We ran r²SCAN on tetragonal CuSn4 (I4/mmm) and found that its Im ε_inter at ħω = 0.5 eV is 109, its Im ε_inter at ħω = 0.75 eV is 64, its Im ε_inter at ħω = 1 eV is 53, its Im ε_inter at ħω = 1.25 eV is 37, its Im ε_inter at ħω = 1.5 eV is 26 and its Im ε_inter at ħω = 2 eV is 14.
We ran r²SCAN on orthorhombic Sr2NiCuGe4 (Amm2) and found that its Im ε_inter at ħω = 3 eV is 12 and its Im ε_inter at ħω = 5 eV is 6.9.
We ran r²SCAN on hexagonal YCo3Sn2 (P6/mmm) and found that its Im ε_inter at ħω = 3 eV is 10 and its Im ε_inter at ħω = 5 eV is 8.5.
We ran r²SCAN on monoclinic Ca3Ag2Ge4 (C2/m) and found that its Im ε_inter at ħω = 3 eV is 13 and its Im ε_inter at ħω = 5 eV is 6.2.
We ran r²SCAN on monoclinic Ba2Pd6SnSb (C2/m) and found that its Im ε_inter at ħω = 0.5 eV is 45, its Im ε_inter at ħω = 0.75 eV is 30, its Im ε_inter at ħω = 1 eV is 19, its Im ε_inter at ħω = 1.25 eV is 18, its Im ε_inter at ħω = 1.5 eV is 19 and its Im ε_inter at ħω = 2 eV is 17.
When orthorhombic NdPd2Ge (Pnma) is calculated with r²SCAN, the Im ε_inter at ħω = 0.5 eV is 48, the Im ε_inter at ħω = 0.75 eV is 35, the Im ε_inter at ħω = 1 eV is 31, the Im ε_inter at ħω = 1.25 eV is 27, the Im ε_inter at ħω = 1.5 eV is 26 and the Im ε_inter at ħω = 2 eV is 22.
We ran r²SCAN on tetragonal SrGa5 (I4/mmm) and found that its Im ε_inter at ħω = 3 eV is 23 and its Im ε_inter at ħω = 5 eV is 5.3.
We ran r²SCAN on tetragonal Ba2ZnIn4Al3 (P-4m2) and found that its Im ε_inter at ħω = 0.5 eV is 48, its Im ε_inter at ħω = 0.75 eV is 28, its Im ε_inter at ħω = 1 eV is 20, its Im ε_inter at ħω = 1.25 eV is 20, its Im ε_inter at ħω = 1.5 eV is 24 and its Im ε_inter at ħω = 2 eV is 27.
When monoclinic HfAg5 (C2/m) is calculated with r²SCAN, the Im ε_inter at ħω = 3 eV is 14 and the Im ε_inter at ħω = 5 eV is 5.4.
When Y8Ru3Au2 (Cmmm) is calculated with r²SCAN, the Im ε_inter at ħω = 3 eV is 8.1 and the Im ε_inter at ħω = 5 eV is 7.7.
When cubic ScNiCu4 (F-43m) is calculated with r²SCAN, the Im ε_inter at ħω = 0.5 eV is 112, the Im ε_inter at ħω = 0.75 eV is 38, the Im ε_inter at ħω = 1 eV is 23, the Im ε_inter at ħω = 1.25 eV is 34, the Im ε_inter at ħω = 1.5 eV is 20 and the Im ε_inter at ħω = 2 eV is 20.
When monoclinic Mg8NiIr2 (C2/m) is calculated with r²SCAN, the Im ε_inter at ħω = 3 eV is 13 and the Im ε_inter at ħω = 5 eV is 3.1.
When HfZr3Rh2 (P4mm) is calculated with r²SCAN, the Im ε_inter at ħω = 0.5 eV is 78, the Im ε_inter at ħω = 0.75 eV is 52, the Im ε_inter at ħω = 1 eV is 30, the Im ε_inter at ħω = 1.25 eV is 25, the Im ε_inter at ħω = 1.5 eV is 27 and the Im ε_inter at ħω = 2 eV is 28.
We ran r²SCAN on orthorhombic Pd5PtBi2 (Pbam) and found that its Im ε_inter at ħω = 3 eV is 13 and its Im ε_inter at ħω = 5 eV is 8.2.
When Y2AgGa3 (P3m1) is calculated with r²SCAN, the Im ε_inter at ħω = 3 eV is 15 and the Im ε_inter at ħω = 5 eV is 7.6.
When monoclinic Y2Pd4Au3 (C2/m) is calculated with r²SCAN, the Im ε_inter at ħω = 0.5 eV is 67, the Im ε_inter at ħω = 0.75 eV is 39, the Im ε_inter at ħω = 1 eV is 30, the Im ε_inter at ħω = 1.25 eV is 23, the Im ε_inter at ħω = 1.5 eV is 18 and the Im ε_inter at ħω = 2 eV is 15.
We ran r²SCAN on Cu4Au3Zn2 (P-1) and found that its Im ε_inter at ħω = 0.5 eV is 79, its Im ε_inter at ħω = 0.75 eV is 35, its Im ε_inter at ħω = 1 eV is 20, its Im ε_inter at ħω = 1.25 eV is 9.2, its Im ε_inter at ħω = 1.5 eV is 5.6 and its Im ε_inter at ħω = 2 eV is 4.0.
When tetragonal CrCuAl2 (P4/mmm) is calculated with r²SCAN, the Im ε_inter at ħω = 3 eV is 14 and the Im ε_inter at ħω = 5 eV is 12.
When tetragonal Cs3Ag2Br7 (I4/mmm) is calculated with r2SCAN+rVV10, the Im ε_inter at ħω = 3 eV is 0.05 and the Im ε_inter at ħω = 5 eV is 0.67.
We ran r²SCAN on ZrNiRhZn (I-4m2) and found that its Im ε_inter at ħω = 3 eV is 17 and its Im ε_inter at ħω = 5 eV is 12.
When monoclinic La4IrPd (P2_1/m) is calculated with r²SCAN, the Im ε_inter at ħω = 0.5 eV is 89, the Im ε_inter at ħω = 0.75 eV is 56, the Im ε_inter at ħω = 1 eV is 39, the Im ε_inter at ħω = 1.25 eV is 31, the Im ε_inter at ħω = 1.5 eV is 24 and the Im ε_inter at ħω = 2 eV is 13.
When tetragonal Mn2B (I4/mcm) is calculated with r²SCAN, the Im ε_inter at ħω = 0.5 eV is 46, the Im ε_inter at ħω = 0.75 eV is 45, the Im ε_inter at ħω = 1 eV is 39, the Im ε_inter at ħω = 1.25 eV is 40, the Im ε_inter at ħω = 1.5 eV is 31 and the Im ε_inter at ħω = 2 eV is 29.
We ran r²SCAN on tetragonal W2Mo3 (I4/mmm) and found that its Im ε_inter at ħω = 0.5 eV is 19, its Im ε_inter at ħω = 0.75 eV is 23, its Im ε_inter at ħω = 1 eV is 20, its Im ε_inter at ħω = 1.25 eV is 18, its Im ε_inter at ħω = 1.5 eV is 20 and its Im ε_inter at ħω = 2 eV is 28.
We ran r²SCAN on orthorhombic Ta2GaAl (Cmcm) and found that its Im ε_inter at ħω = 3 eV is 17 and its Im ε_inter at ħω = 5 eV is 10.
When tetragonal Th2ScNi2 (P4/mbm) is calculated with r²SCAN, the Im ε_inter at ħω = 0.5 eV is 94, the Im ε_inter at ħω = 0.75 eV is 64, the Im ε_inter at ħω = 1 eV is 54, the Im ε_inter at ħω = 1.25 eV is 45, the Im ε_inter at ħω = 1.5 eV is 32 and the Im ε_inter at ħω = 2 eV is 23.
When monoclinic CuNi2Te3 (P2_1/m) is calculated with r2SCAN+rVV10, the Im ε_inter at ħω = 0.5 eV is 67, the Im ε_inter at ħω = 0.75 eV is 40, the Im ε_inter at ħω = 1 eV is 34, the Im ε_inter at ħω = 1.25 eV is 25, the Im ε_inter at ħω = 1.5 eV is 19 and the Im ε_inter at ħω = 2 eV is 9.7.
We ran r²SCAN on monoclinic Ir3Zn (C2/m) and found that its Im ε_inter at ħω = 0.5 eV is 93, its Im ε_inter at ħω = 0.75 eV is 98, its Im ε_inter at ħω = 1 eV is 65, its Im ε_inter at ħω = 1.25 eV is 50, its Im ε_inter at ħω = 1.5 eV is 44 and its Im ε_inter at ħω = 2 eV is 35.
When tetragonal CaPtP (I4_1md) is calculated with r²SCAN, the Im ε_inter at ħω = 3 eV is 7.2 and the Im ε_inter at ħω = 5 eV is 4.5.
We ran r²SCAN on orthorhombic W3Rh2Ir3 (Immm) and found that its Im ε_inter at ħω = 0.5 eV is 75, its Im ε_inter at ħω = 0.75 eV is 69, its Im ε_inter at ħω = 1 eV is 58, its Im ε_inter at ħω = 1.25 eV is 47, its Im ε_inter at ħω = 1.5 eV is 45 and its Im ε_inter at ħω = 2 eV is 40.
We ran r²SCAN on hexagonal SrYNi2P2 (P6_3/mmc) and found that its Im ε_inter at ħω = 3 eV is 4.4 and its Im ε_inter at ħω = 5 eV is 7.1.
When Nb14WRh (Cmmm) is calculated with r²SCAN, the Im ε_inter at ħω = 0.5 eV is 110, the Im ε_inter at ħω = 0.75 eV is 51, the Im ε_inter at ħω = 1 eV is 43, the Im ε_inter at ħω = 1.25 eV is 35, the Im ε_inter at ħω = 1.5 eV is 29 and the Im ε_inter at ħω = 2 eV is 25.
We ran r²SCAN on cubic Ni7Al (Fm-3m) and found that its Im ε_inter at ħω = 0.5 eV is 113, its Im ε_inter at ħω = 0.75 eV is 64, its Im ε_inter at ħω = 1 eV is 43, its Im ε_inter at ħω = 1.25 eV is 32, its Im ε_inter at ħω = 1.5 eV is 24 and its Im ε_inter at ħω = 2 eV is 17.